First-principles data

r2SCAN+U predicts that Ni₂PdF₆ in P-31m, trigonal has a rms displacement at 298 K (Ni, c) of 0.088 Å, a rms displacement at 298 K (Ni, perpendicular to c) of 0.075 Å, a rms displacement at 298 K (Pd, c) of 0.071 Å, a rms displacement at 298 K (Pd, perpendicular to c) of 0.074 Å, a rms displacement at 298 K (F, c) of 0.107 Å and a rms displacement at 298 K (F, perpendicular to c) of 0.097 Å. r2SCAN+rVV10 predicts that Sn3F8 in P21/c has a rms displacement at 298 K (Sn, a) of 0.115 Å, a rms displacement at 298 K (Sn, b) of 0.113 Å, a rms displacement at 298 K (Sn, c) of 0.106 Å, a rms displacement at 298 K (F, a) of 0.145 Å, a rms displacement at 298 K (F, b) of 0.136 Å and a rms displacement at 298 K (F, c) of 0.132 Å. r2SCAN meta-GGA gives Ba₂CuZnO₂Se₂ in P3m1, trigonal a rms displacement at 298 K (Ba, c) of 0.122 Å, a rms displacement at 298 K (Ba, perpendicular to c) of 0.099 Å, a rms displacement at 298 K (Cu, c) of 0.115 Å, a rms displacement at 298 K (Cu, perpendicular to c) of 0.132 Å, a rms displacement at 298 K (Zn, c) of 0.109 Å and a rms displacement at 298 K (Zn, perpendicular to c) of 0.117 Å. r2SCAN meta-GGA gives BaNi₂S₄ in P2₁/m, monoclinic a rms displacement at 298 K (S, a) of 0.088 Å, a rms displacement at 298 K (S, b) of 0.089 Å and a rms displacement at 298 K (S, c) of 0.098 Å. r2SCAN meta-GGA gives MgSnN₂ in I-42d, tetragonal a rms displacement at 298 K (Mg, c) of 0.076 Å, a rms displacement at 298 K (Mg, perpendicular to c) of 0.073 Å, a rms displacement at 298 K (Sn, c) of 0.063 Å, a rms displacement at 298 K (Sn, perpendicular to c) of 0.065 Å, a rms displacement at 298 K (N, c) of 0.074 Å and a rms displacement at 298 K (N, perpendicular to c) of 0.073 Å. r2SCAN meta-GGA predicts that SrZn₂N₂ in P-3m1, trigonal has a rms displacement at 298 K (Sr, c) of 0.080 Å, a rms displacement at 298 K (Sr, perpendicular to c) of 0.070 Å, a rms displacement at 298 K (Zn, c) of 0.076 Å, a rms displacement at 298 K (Zn, perpendicular to c) of 0.081 Å, a rms displacement at 298 K (N, c) of 0.077 Å and a rms displacement at 298 K (N, perpendicular to c) of 0.071 Å. r2SCAN+rVV10 predicts that MoSeS in P-6m2, hexagonal has a rms displacement at 298 K (Mo, c) of 0.076 Å, a rms displacement at 298 K (Mo, perpendicular to c) of 0.060 Å, a rms displacement at 298 K (Se, c) of 0.080 Å, a rms displacement at 298 K (Se, perpendicular to c) of 0.071 Å, a rms displacement at 298 K (S, c) of 0.081 Å and a rms displacement at 298 K (S, perpendicular to c) of 0.075 Å. r2SCAN+rVV10 predicts that NiSiSe₃ in C2/m, monoclinic has a rms displacement at 298 K (Ni, a) of 0.139 Å, a rms displacement at 298 K (Ni, b) of 0.087 Å, a rms displacement at 298 K (Ni, c) of 0.122 Å, a rms displacement at 298 K (Si, a) of 0.141 Å, a rms displacement at 298 K (Si, b) of 0.088 Å and a rms displacement at 298 K (Si, c) of 0.123 Å.